Calculated properties

1. hexagonal ruthenium metal (No. 194), Si-H pair (Si on Ru's site and interstitial H), 96-site supercell, pair separation 2.14 Å, 4 common host neighbors, H coordinated by 5 Ru: DFT (r2SCAN) shortest hydrogen-ruthenium distance 1.85 Å